Computed values

formula & space group & case & theory & remark & ΔE$_f$ [eV] \\
\hline
NiRh$_2$ScB & P4/mmm, #123 & V$_\text{Rh}^{×}$ defect, 30-atom simulation cell, with respect to the elemental phases & optB88-vdW & doubtful: it includes the strain energy of another functional's geometry & 1.49 \\